Calculated properties

## rhombohedral FeTi2(PO4)3 in R-3c, #167, (10-11) facet, top layer O, then O and O and, on the other side, top layer Ti, then O
r2SCAN results
mean specific surface energy: 1.17 J/m2
tensile surface stress averaged over both faces and all in-plane directions: 1.1 N/m

## cubic Ag2Cu2F7 in Fd-3m, #227
r2SCAN results
magnetization: 0.25 T
electron spin polarisation at εF: -100 %

## triclinic Ti2O(PO4)2 in P-1, #2, (010) facet, top layer half a layer of O, then P
r2SCAN results
surface energy per unit area: 0.5 J/m2

## monoclinic BiNi2BP2O10 in P2_1/m, #11, neutral bismuth-site vacancy, under bismuth-rich conditions
r²SCAN+U results
change in total magnetization: 0.8 Bohr magnetons

## D022 TiAl3 in I4/mmm, #139, aluminum interstitial migration, path: the easiest
r²SCAN on a learned potential's paths results
diffusion barrier: 1.13 eV

## orthorhombic HfO2 in Pca2_1, #29, complex formed by a fluorine dopant on an oxygen site and a magnesium dopant on a hafnium site
r2SCAN results
remark: the host may rearrange around F_O–Mg_Hf(+1)
(+/-) level relative to the valence band maximum: 0.16 eV

## beta-Si3N4 in P6_3/m, #176, complex formed by a boron dopant on a silicon site and a silicon antisite on the nitrogen site
HSE06 results
remark: B_Si–Si_N(0) can rearrange into a lower defect; B_Si–Si_N can rearrange into a lower defect
metastable (0/-) level relative to the valence band maximum: 4.26 eV
metastable (0/-) level's depth below the conduction band minimum: 1.51 eV

## Ir3Ge in I4/mcm, (110) surface, ending in half a plane of Ir over Ir
r2SCAN results
WF: 4.9 eV